DFT results

formula & space group & case & functional & remark & energy relative to the CsCl type structure [meV/atom] \\
\hline
CsI & P63/mmc, #194 & - & PET-OMAD-S (machine-learned potential) & - & 38.65 \\
CsBr & P63/mmc, #194 & initial structure: wurtzite & WC & doubtful: it includes the strain energy of another functional's geometry & 36.11 \\